Fr2CoCl5 (I4mm) was studied in r²SCAN+U+rVV10, where its effective density of valence states at 300 K equals 4.4e+19 per cm³, its distance to the next valence band of its spin equals 0.15 eV and its distance to the valence top of the other spin equals 0.12 eV.

Within DFT (r2SCAN), Mg2MnTcN4 (P2) is found to have an effective density of valence states at 300 K of 2.3e+19 per cm³, a distance to the next valence band of its spin of 0.41 eV and a distance to the valence top of the other spin of 0.00 eV.

K2CrF8 (C2/m) was studied in DFT (r2SCAN), where its effective density of valence states at 300 K equals 1.4e+21 per cm³, its distance to the next valence band of its spin equals 0.06 eV and its distance to the valence top of the other spin equals 0.62 eV.

FrCuMnF6 (P-1) was studied in r²SCAN+U, where its effective density of valence states at 300 K equals 8.6e+20 per cm³, its distance to the next valence band of its spin equals 0.45 eV and its distance to the valence top of the other spin equals 0.16 eV.

monoclinic MgCoMn3O8 (No. 8) was studied in r²SCAN+U, where its effective density of valence states at 300 K equals 7.9e+19 per cm³, its distance to the next valence band of its spin equals 0.81 eV and its distance to the valence top of the other spin equals 0.24 eV.